DFT results

DFT-r2SCAN gives V4Fe (space group C2/m) a magnetization of 0.067 T and an electron spin polarisation at ε_F of -32 %.

DFT-r2SCAN predicts that Heusler Ir2MnAl (space group Fm-3m, no. 225) has a DOS(E_F) (with SOC) of 0.47 per eV per atom and an atomisation energy per atom including spin-orbit effects of 5.63 eV per atom.